Simulation summary

Mg4HgAl2Te8 (space group I-4m2) by r2SCAN+rVV10, without spin-orbit coupling, at 300 K → electron DOS mass 0.16 m_0, hole DOS mass 6.10 m_0